DFT results

Nd2CuO4-type PdLa₂O₄ by r²SCAN+rVV10 → formation energy -2.87 eV/atom
MgTeO₄ (space group I4̄, no. 82) by r²SCAN (remark: doubtful: two programs disagree under PBEsol) → formation energy -1.58 eV/atom
montroydite (HgO) (space group Pnma) by rev-vdW-DF2 → formation energy -0.40 eV/atom; vs experimental value: formation enthalpy -90.7 kJ/mol (298.15 K, red form)
Sc₄In₃YTe₄ (space group I4mm, no. 107) by TM → formation energy -0.51 eV/atom
Zn₃S₂Se (space group Pmn2₁, no. 31) by GGA-PBEsol → formation energy -0.77 eV/atom
TaV₂Si₂ (space group P4/mbm, no. 127) by MACE-MPA-0 (machine-learned potential) → formation energy -0.55 eV/atom
Mo₄Ti (space group R3̄m, no. 166) by PET-OMat-S (machine-learned potential) → formation energy -0.13 eV/atom
Al₃BP₃Sb (space group P3m1, no. 156) by N12 → formation energy -0.04 eV/atom
ordered TiTa₀.₅Nb₀.₅C₂ (space group P4mm, no. 99) by r²SCAN+SOC → formation energy -0.92 eV/atom
NiTa₃ (space group Pm3̄n, no. 223) by HSE (remark: doubtful: it includes the strain energy of another functional's geometry) → formation energy -0.04 eV/atom
CaCs₂H₂F₂ (space group I4/mmm, no. 139) by r²SCAN → formation energy -1.99 eV/atom
InGa3TeSe3 (space group Cm) by r²SCAN+rVV10 (remark: doubtful: it includes the strain energy of another functional's geometry) → formation energy -0.56 eV/atom
Cd3Hg2S5 (space group R3m) by r²SCAN → formation energy -0.59 eV/atom
Sc4PtIr3 (space group I4/mmm) by r²SCAN → formation energy -1.17 eV/atom
Co4Al3Ge (space group Pmmm) by r²SCAN → formation energy -0.41 eV/atom
Rb2MgH4 (space group I4/mmm) by RPA@r²SCAN → formation energy -0.34 eV/atom